Computed values

AlAs, Li_Al, charge -2 by DFT-HSE06 → isotropic on-site force constant of Li 4.2 eV/Å²